First-principles data

Formula & Space group & Functional & Mean electron mass [electron masses] \\
\hline
BeCd3HgTe5 & P1 & r2SCAN & 0.10 \\